First-principles data

Within BEEF-vdW, the (110) surface of Co-Pd-Al compound Co4PdAl5 in P4/mmm, no. 123 (4.0 Å thick film) is found to have a workfunction of 4.93 eV.
Within MVS, the Zr-Pd-Au compound Zr2PdAu in P4/mmm, no. 123 is found to have a N(E) within ~0.4 eV of EF of 0.989 states/eV per atom.